Simulation summary

Compound  Symmetry  System  Functional  Remark  ΔE_sub [eV]
Pb2CdS3  Imm2  sulfur-site selenium (4-fold site), 1-in-15 replacement  revTPSS  doubtful: it includes the strain energy of another functional's geometry  -0.02
Ti5In6  C2/m  titanium-site vanadium (site 2 of 3), 1-in-15 replacement  HSE06  -  -1.25
thortveitite-type Sc2Ge2O7  C2/m  Y substituting for Sc, 1 in 6  r2SCAN  -  -0.65
HfTaSe3Te  P3m1  tellurium-site arsenic, 1-in-4 replacement  rev-vdW-DF2  doubtful: it includes the strain energy of another functional's geometry  0.33